DFT results

Ta-Co compound Ta3Co (Pm-3n), Ti_Ta, 1 out of 24 by SevenNet-0 (machine-learned potential) => substitution energy E_sub -0.20 eV
ordered Hg0.75Zn0.25Te (R3m), In_Zn, 1 out of 4 by PBEsol => substitution energy E_sub 0.48 eV
scandium palladium arsenide ScPd4As2 (P42/mnm), P_As, 1 out of 8 by HSE06 => substitution energy E_sub -0.63 eV
magnesium mercury zinc telluride MgHg2Zn3Te6 (P3m1), In_Hg (site 2 of 2), 1 out of 8 by r2SCAN (remark: doubtful) => substitution energy E_sub 0.21 eV
hafnium tungsten titanium silicide Hf3W2Ti3Si8 (Pm), In_Si (site 8 of 8), 1 out of 16 by HSE06 => substitution energy E_sub 1.54 eV
Cu2ZnIn2S5 (P1), Hg substituting for In (site 1 of 2), 1 in 8 by HSE06 => substitution energy E_sub 2.06 eV
La2Ni4GeSb3 (P-4m2), Bi substituting for Sb (4-fold site), 1 in 12 by MS0 (remark: doubtful: it includes the strain energy of another functional's geometry) => substitution energy E_sub 0.94 eV
Sr2RhPd3In4 (C222), Hg substituting for In (site 2 of 3), 1 in 12 by HSE06 => substitution energy E_sub 0.45 eV
zinc tin selenide Zn2SnSe4 (I-42m), Ti_Sn, 1 out of 5 by r²SCAN+D3(BJ)-ATM (remark: doubtful: it includes the strain energy of another functional's geometry) => substitution energy E_sub -1.71 eV
Co3Si (I4/mcm), Ge substituting for Si, 1 in 8 by PBEsol => substitution energy E_sub 1.05 eV
BaSr2Ga2Al3 (P63/mmc), Tl substituting for Ga, 1 in 8 by r²SCAN+D3(BJ)-ATM => substitution energy E_sub 0.27 eV
thorium aluminum carbide Th2Al2C3 (Pnnm), La_Th, 1 out of 8 by r2SCAN => substitution energy E_sub 0.92 eV